Simulation summary

PBE predicts that diamond-cubic Ge(110) surface (H-terminated 10.0 Å slab) has a surface energy γ relative to the bulk crystal and gas-phase H<sub>2</sub> of 0.357 J/m2.
vdW-DF-cx predicts that the (110) surface of zinc-blende SiGe [F-43m] (7.9 Å film, hydrogen-capped) has a surface energy γ relative to the bulk crystal and gas-phase H<sub>2</sub> of 0.303 J/m2.
MACE-MPA-0+D3(BJ) (machine-learned potential) predicts that 2H-SiC(10-10) surface (H-terminated 10.6 Å slab) has a surface energy γ relative to the bulk crystal and gas-phase H<sub>2</sub> of -0.077 J/m2.
WC predicts that BC8 Si(110) surface (H-terminated 4.7 Å slab) (remark: doubtful: it includes the strain energy of another functional's geometry) has a surface energy γ relative to the bulk crystal and gas-phase H<sub>2</sub> of 0.135 J/m2.
PBEsol gives ordered Ge<sub>0.25</sub>Si<sub>0.75</sub>(010) surface [Pmc2<sub>1</sub>] (H-terminated 6.7 Å slab) a surface energy γ relative to the bulk crystal and gas-phase H<sub>2</sub> of 0.227 J/m2.
PBEsol gives C(110) surface [Fd-3m] (H-terminated 6.3 Å slab) a surface energy γ relative to the bulk crystal and gas-phase H<sub>2</sub> of -0.793 J/m2.
PBEsol predicts that ordered Sn<sub>0.25</sub>Si<sub>0.75</sub>(100) surface [Pmma] (H-terminated 4.0 Å slab) has a surface energy γ relative to the bulk crystal and gas-phase H<sub>2</sub> of 0.192 J/m2.
PBE+D3 gives the (10-10) surface of SnGe [P63mc] (11.2 Å film, hydrogen-capped) a surface energy γ relative to the bulk crystal and gas-phase H<sub>2</sub> of 0.473 J/m2.
LDA gives Sn<sub>2</sub>SiGe<sub>3</sub>(11-20) surface [P3m1] (H-terminated 8.4 Å slab) (remark: doubtful: it includes the strain energy of another functional's geometry) a surface energy γ relative to the bulk crystal and gas-phase H<sub>2</sub> of 0.171 J/m2.
SevenNet-0 (machine-learned potential) gives the (001) surface of SnGe5 [C2/m] (10.7 Å film, hydrogen-capped) a surface energy γ relative to the bulk crystal and gas-phase H<sub>2</sub> of 0.292 J/m2.